{"formula": "monoclinic HfO2", "sg": "P21/c", "case": "Cu on Hf's site, net spin 1 μB at charge 0 and 2 μB at charge -1, in a metastable form at charge 0", "xc": "r²SCAN", "remark": "the same atoms are lower as another defect; may be a broken-symmetry spin state; the spin is unsure; from an extrapolated curve; such values missed their lab check", "reorganisation energy λ for q = 0, starting at the q = -1 equilibrium geometry [eV]": 0.63, "Huang–Rhys factor on the q = 0 potential energy surface, starting from the q = -1 structure": 20}
{"formula": "sapphire (Al₂O₃)", "case": "interstitial Ru, net magnetization 2 μB (q = +4), 1 μB (q = +3)", "xc": "HISS", "remark": "the same atoms are lower as another defect; it has rearranged away from the named sites; an unsure charge correction; such values missed their lab check", "reorganisation energy λ for q = +4, starting at the q = +3 equilibrium geometry [eV]": 1.10, "Huang–Rhys factor on the q = +4 potential energy surface, starting from the q = +3 structure": 14, "effective vibrational energy ħΩ of the charge +4 state along the +4/+3 configuration coordinate [meV]": 67, "reorganisation energy λ for q = +3, starting at the q = +4 equilibrium geometry [eV]": 1.17, "Huang–Rhys factor on the q = +3 potential energy surface, starting from the q = +4 structure": 15, "effective vibrational energy ħΩ of the charge +3 state along the +4/+3 configuration coordinate [meV]": 70}